Computed values

## rock-salt scandium(III) nitride (space group #225), Re$_{\mathrm{Sc}}$, with 12.5% rhenium
rMS-RPBEl results
remark: doubtful: the cells may be in different spin or electronic states, so their differences needn't come from the stated change
electronic density of states near the Fermi level (within about 0.4 eV): 0.246 states/eV per atom

## AuCuNi$_{2}$Pb$_{4}$ (space group #10)
r²SCAN results
electronic density of states near the Fermi level (within about 0.4 eV): 0.523 states/eV per atom